Crystal	Space group	Case	Method	Remark	Result
ordered Ta<sub>0.5</sub>Nb<sub>0.5</sub>MnCr	Imm2	-	r2SCAN meta-GGA	doubtful	DOS near E<sub>F</sub> (about ±0.2 eV) 0.897 states/eV per atom; spin polarization near E<sub>F</sub> 33.53 %; maximum spin magnetic moment on a single atom 2.253 Bohr magnetons
zirconium niobium carbide (Zr<sub>4</sub>NbC<sub>4</sub>)	I4/m	-	vdW-DF-C09	-	DOS near E<sub>F</sub> (about ±0.2 eV) 0.473 states/eV per atom
Mg-Y-Co compound Mg<sub>3</sub>Y<sub>4</sub>Co<sub>2</sub>	P2/m	-1.5% uniaxial deformation along [100]	HSE06 hybrid DFT	-	DOS near E<sub>F</sub> (about ±0.2 eV) 0.561 states/eV per atom
Ba2BiI	P4/mmm	-	HSE06 hybrid DFT	-	DOS near E<sub>F</sub> (about ±0.2 eV) 0.081 states/eV per atom
tantalum vanadium carbide (Ta<sub>3</sub>VC<sub>4</sub>)	Pm-3m	-0.8% uniaxial deformation along [001]	DFT-LDA	-	DOS near E<sub>F</sub> (about ±0.2 eV) 0.448 states/eV per atom
rock-salt hafnium nitride	Fm-3m	-	MS-B86bl	-	DOS near E<sub>F</sub> (about ±0.2 eV) 0.299 states/eV per atom; average electron speed at the Fermi level 11.00 10⁵ m/s
Ta₂PbKO₆	#225	+2% uniaxial strain along [110]	rSCAN	-	DOS near E<sub>F</sub> (about ±0.2 eV) 0.239 states/eV per atom
Zr2FeGaC	P4/mmm	-	r2SCAN meta-GGA	not the ground state	DOS near E<sub>F</sub> (about ±0.2 eV) 0.387 states/eV per atom; spin polarization near E<sub>F</sub> 12.48 %; maximum spin magnetic moment on a single atom 2.392 Bohr magnetons